First-principles data

Task: estimate the SevenNet-0 (machine-learned potential) result for Si₂GeSn (space group P3m1) (-1% (0001) biaxial strain) (remark: without LO-TO splitting).
Answer: highest optical phonon frequency at Γ 348 cm^-1

Task: estimate the WC result for Al2CoCu (space group P4/mmm) (on the lattice of Ti2CoCu).
Answer: total magnetic moment per atom 0.11 μB per atom

Q: What does SevenNet-l3i5 (machine-learned potential) give for Zr₂CN (space group P4/mmm) (-2.4% (001) biaxial strain)?
A: The total energy per atom referenced to zero strain is 25.36 meV/atom and the mean in-plane stress (negative in compression) is -14.14 GPa.

Q: What does MEAM (force field) give for the Fe-Co-Ni compound Fe₃Co₂Ni (space group P4/mmm) (-2.4% (001) biaxial strain)?
A: The volume per atom is 11.6 A^3/atom.

Q: What does WC give for InNbC2 (space group P63mc)?
A: The computed band gap is 0.43 eV.

Task: estimate the GGA-PBE result for Sr₂BiTaO₆ (strontium bismuth tantalum oxide) (space group P4/mmm).
Answer: density of states within about 0.2 eV of the Fermi energy 0.109 states/eV per atom

Q: What does GGA-PBE give for Na₂O (sodium oxide) (space group Pnma) (+3% strain applied along the [100] axis) (remark: doubtful)?
A: The direction-averaged hole mass mh (harmonic mean) is 1.105 m0.

Q: What does PBE0@PBE give for Pb₂TeSeO₆ (space group Pm) (-2% strain applied along the [010] axis)?
A: The computed min. direct gap is 4.442 eV.

Task: estimate the SevenNet-l3i5 (machine-learned potential) result for HfCo₆Ge₆ (hafnium cobalt germanide) (space group P6/mmm) (-1.6% strain applied along the [11̄00] axis).
Answer: total energy per atom referenced to zero strain 1.754 meV/atom and uniaxial stress (tension positive) -2.669 GPa

Q: What does GGA-PBEsol give for TiNb3CN3 (space group P4/mmm) (-2% biaxial strain in the (001) plane) (remark: doubtful)?
A: The total energy per atom referenced to zero strain is 19.95 meV/atom.

Task: estimate the SevenNet-0 (machine-learned potential) result for Ca₂HfZrO₆ (calcium hafnium zirconium oxide) (space group P4/mmm).
Answer: min. optical phonon freq. at Γ (imag. as negative) -160.7 cm^-1

Q: What does GGA-PBEsol give for La3FeAl2O9 (space group Cmmm) (+3% biaxial strain in the (001) plane)?
A: The total magnetic moment per atom is 0.26 μB per atom.